With r2SCAN meta-GGA, we obtain for Pd dissolved in Ni2Al3 (P-3m1) (chemical potentials bounded by the elemental phases or spontaneous vacancy formation, competing compounds not considered) (remark: this method missed its lab check; this route is in doubt) an equilibrium activation energy of diffusion by Ni vacancies, from its most stable site (Ni-rich) of 4.69 eV, an equilibrium activation energy of diffusion by Al vacancies, from its most stable site (Ni-rich) of 3.19 eV, an equilibrium activation energy of diffusion by Ni vacancies, from its most stable site (Al-rich) of 3.10 eV and an equilibrium activation energy of diffusion by Al vacancies, from its most stable site (Al-rich) of 6.92 eV.